First-principles data

Cu2PS3 (space group #44) by r2SCAN => electrons per atom (filled shells, Cu 3d) 9.8, band centre from the Fermi level (filled shells, Cu 3d) -1.94 eV, electrons per atom (filled shells, P 3p) 2.9, electrons per atom (filled shells, S 3p) 4.6, band centre from the Fermi level (filled shells, S 3p) -4.54 eV